SiO2 (amorphous, 4.1 surface OH per nm²), surface O atom (bonded to Si, and to Al of the adsorbate; 0.6 Å below the adsorbate-free surface's top heavy atom; one of 2 alike) beside the adsorbed product of the step O-H* + O-AlMeCl* → (O)2AlCl* + CH4 (earlier: AlMe2Cl monomer binds at O-H and loses Me as CH4), 0.69 nm⁻² coverage | r2SCAN+rVV10 (remark: one small patch, and a learned potential made the glass; the surface is metastable, as it has a lower form; the product may have lower forms) | interatomic distance between bonded O and Si atoms: 1.61 Å | d(O–Al_ads): 1.73 Å
Si(100)-(2×1), with one F on each dimer atom, one impact of a neutral 35 eV Ar atom, incident along the normal, aimed at a point 0.1 Å from the highest Si atom, on a line that passes 0.59 Å from F 1.5 Å above the top and 0.10 Å from Si at the top, slab at 0 K | r2SCAN molecular dynamics (remark: not checked against measurements; one trajectory, not a mean) | number of the slab's bonds left broken (between the atoms that remain, after relaxing): 2 | number of new bonds in the slab (between the atoms that remain, after relaxing): 2
an isolated pair of neutral F and Ta atoms, lowest electronic state found, spin-unrestricted | scalar-relativistic r2SCAN | net number of unpaired spins at a separation of 0.5 Å: 0.00 | net number of unpaired spins at a separation of 0.6 Å: 0.00 | net number of unpaired spins at a separation of 0.7 Å: 0.00 | net number of unpaired spins at a separation of 0.8 Å: 2
amorphous Al2O3 with 7.2 OH per nm², MoOF4 adsorbed on a full inhibitor layer of aniline (bound by aniline + OH* → C6H6N* + H2O; 4.5 per nm²), less one molecule per cell,, 1.11 nm² cell | HSE06-D3(BJ)//r2SCAN+rVV10 (remark: not checked against measurements; its electronic state is in doubt; one patch of a glass that a learned potential made; the adsorbed precursor has a lower state, perhaps behind a barrier; the slab has a lower form) | energy change on adsorption of the intact molecule (negative if bound): -1.05 eV